We ran DFT (r2SCAN) on Mn₂MgScGe₂ (P4mm, #99) and found that its volume is 17 Å³ per atom.
When Mg₅P₂Te₂ (P4₂/nmc, #137) is calculated with r2SCAN+rVV10, the formation energy is -0.9 eV per atom.